Computed values

Within r2SCAN+rVV10, averaged at 300 K, Cd3In2Te5Cl2 (Pmma) is found to have a ⟨m_h*⟩ of 0.54 m0. Sn2OS (P4/nmm) was studied in r2SCAN, averaged at 300 K, where its ⟨m_h*⟩ equals 1.01 m0.